atomic N on the Mo/Si-terminated tetragonal MoSi2(110) surface, lowest-energy site at a coverage of 1.9 N/nm² by RPBE on rescaled rev-vdW-DF2 geometries (remark: the same calculation in rev-vdW-DF2 missed its lab check on pure metals) → adsorption energy (N taken from gaseous NH3 minus 3/2 H2, negative if exothermic) -0.04 eV
atomic S on the Si-terminated MnP-type RhSi(011) surface, axis order b < a < c, 1.3 nm⁻² of S, ground-state site by BEEF-vdW on rescaled rev-vdW-DF2 geometries (remark: the same calculation in rev-vdW-DF2 missed its lab check on pure metals) → adsorption energy (S taken from gaseous H2S minus H2, negative if exothermic) -0.84 eV
atomic C on the Al-terminated Al3Ta(110) surface, 1.4 C atoms/nm², most stable site by BEEF-vdW on rescaled rev-vdW-DF2 geometries (remark: the same calculation in rev-vdW-DF2 missed its lab check on pure metals) → adsorption energy (C taken from gaseous CH4 minus 2 H2, negative if exothermic) 2.76 eV
bare GaAs(001)c(4×4)α slab, reaction InCl(g) → InCl* (adsorption of a growth species), surface cell area 1.28 nm² by HSE06-D3(BJ)//r2SCAN+rVV10 (remark: not checked against measurements; includes a rearrangement of the surface) → adsorption energy (negative if bound) -1.87 eV
atomic O on the TiN(100) surface, lowest-energy site at a coverage of 1.4 O/nm² by RPBE on rescaled rev-vdW-DF2 geometries (remark: the same calculation in rev-vdW-DF2 missed its lab check on pure metals) → adsorption energy (O taken from gaseous H2O minus H2, negative if exothermic) -0.45 eV
one O$_{2}$ molecule on free-standing monolayer h-BN with a 13-atom hole (the three rings about one B) whose 9 rim atoms each carry one H by r2SCAN+rVV10 (remark: r2SCAN+rVV10 missed its lab check on the few such cases measured) → adsorption energy (in its physisorption well, negative if bound) -0.140 eV
adsorbed Cl atom on CoSi(100) with mixed Co–Si termination, lowest-energy site at a coverage of 1.3 Cl/nm² by rev-vdW-DF2 (remark: this method missed its lab check on pure metals; the clean slab may be magnetic) → adsorption energy (Cl taken from gaseous HCl minus ½ H2, negative if exothermic) -1.20 eV
H-covered InN(000-1), reaction AlCH3(g) → AlCH3* (adsorption of a growth species), H on three top atoms in four, 1.30 nm² cell by RPBE//r2SCAN+rVV10 (remark: not checked against measurements; a bond of the slab itself opens) → adsorption energy (negative if bound) -2.02 eV